DFT results

## Ba8Bi2AsP in Amm2
rev-vdW-DF2 results
remark: doubtful: the cell and its end members may not have kept one structure
energy of mixing from Ba4BiAs and Ba4BiP in the Cmcm structure: -0.052 meV/atom

## monoclinic Mo$_{3}$S$_{4}$SeTe in Cm
r²SCAN+rVV10 results
remark: doubtful: it includes the strain energy of another functional's geometry
formation energy: -0.87 eV per atom

## orthorhombic MoTi$_{2}$Si$_{6}$ in C222
LDA results
density of states within about 0.2 eV of the Fermi level: 0.290 states/eV per atom

## Mo6GaAl in Pm-3, neutral Al-on-Ga antisite, 32-atom cell
GGA-PBE results
density of states within about 0.4 eV of the Fermi level: 0.435 states/eV per atom

## In3Ga2AlAs6 in P3m1, neutral In vacancy (site 3 of 3), 36-atom cell
GGA-PBEsol results
remark: doubtful
net spin moment of the cell: 0.215 μB
largest spin moment on one atom: 0.031 μB

## TiZrCN in R3m, Ge substituting for C (next to 3 Ti and 3 Zr), 1 in 8
r²SCAN results
lattice constant a: 3.218 Å
lattice constant c: 31.28 Å
mean distance from the doped site to its 6 nearest neighbours: 2.436 Å
change in volume per atom: 3.668 %

## monoclinic SnSrS$_{2}$ (010) in P2$_{1}$/c, 11.7-Å-thick slab
HSE06@PBE results
electron affinity: 2.00 eV

## cubic RuMoV$_{2}$ in Fm-3m, Mo$_{Ru}^{0}$ center, supercell of 32 atoms
LDA results
density of states within about 0.4 eV of the Fermi level: 0.624 states/eV per atom

## orthorhombic SnGeSi$_{4}$ (010) in Imm2, H-terminated 6.0 Å slab
HSE06@PBE results
calculated smallest direct gap: 1.587 eV

## trigonal Cd$_{6}$Te$_{5}$Se in P31m
GGA-PBE results
lowest optical phonon at the zone centre (negative if imaginary): 29.05 cm⁻¹

## Bi-I (11-20), 6.8-Å-thick slab
GGA-PBEsol results
electron affinity: 4.35 eV

## rock-salt AlAs in Fm-3m, (001) surface, 7.9 Å film
r²SCAN results
density of states within about 0.2 eV of the Fermi level: 0.495 states/eV per atom

## rhombohedral BaGe$_{3}$ in R-3m
LDA results
calculated band gap: 0.00 eV
experimental value: BaGe3 (P63/mmc): band gap = 0 eV (a metal, no gap)

## TiTaSi4 in P2/c
GGA-PBEsol results
density of states within about 0.4 eV of the Fermi level: 0.284 states/eV per atom

## MoVS4, sheet
LDA results
density of states within about 0.4 eV of the Fermi level: 0.496 states/eV per atom

## orthorhombic ZnHgCdTe$_{3}$ in Imm2
WC results
hole mass (harmonic mean over directions): 0.089 m_e